Simulation summary

We ran BLYP on Fe2C (space group I4/mcm) and found that its density of states within about 0.2 eV of the Fermi level is 0.793 states/eV per atom, its spin polarisation near the Fermi level is -37.21 % and its largest spin moment on one atom is 1.770 μB.

We ran r2SCAN on Y2ScZn6Al6 (space group Fmmm) and found that its density of states within about 0.4 eV of the Fermi level is 0.261 states/eV per atom.